Calculated properties

ZnMnRuO6 (P4_2nm, No. 102) by r2SCAN+U => shear modulus 79.1 GPa, Young modulus 210 GPa, Poisson's coefficient ν 0.33, density ρ 5.80 g/cm³, modulus of hydrostatic compression 203 GPa, universal anisotropic index 2.9